titanium tantalum niobium oxide (TiTa2NbO8) [Imm2, #44] | DFT-PBEsol | enthalpy of formation: -2.78 eV/atom
Cd6SSe4Te [P3m1, #156] | DFT-PBEsol | enthalpy of formation: -0.52 eV/atom